First-principles data

| Crystal | Case | Theory | Remark | Bader charge on Sc [e] | net Bader charge of all ligands [e] | Outward movement of the Sc atom [angstrom] | d_min(Sc–surface) [angstrom] | N_b(Sc–surface), remaining |
|---|---|---|---|---|---|---|---|---|
| fivefold-coordinated site on ScF3(100) | top Sc atom (originally bonded to 5 F) carrying 3 acac (the surface has 3 F fewer), 1.62 nm² cell | r2SCAN+rVV10 | a state may be metastable; includes a rearrangement of the surface | 2.19 | -2.00 | 1.67 | 2.01 | 2 |